First-principles data

The carbon–vacancy pair in diamond cubic Si (charge +1, spin 1/2, about C3v symmetry, nucleus: Si with 1 C at 1.91 Å and 3 Si at 2.38 to 2.41 Å, 1.91 Å from the atom with the most spin, mean of 3 alike) was studied in HSE06 (remark: sensitive to the k-mesh), where its spin-up minus spin-down electron count in the atom's Voronoi cell equals 0.002 electrons, its integrated s spin density inside the atomic PAW sphere equals -0.004 electrons, its l = 1 component of the spin population in the atom's PAW sphere equals -0.012 electrons and its d contribution to the site's PAW-sphere spin magnetisation equals 0.010 electrons.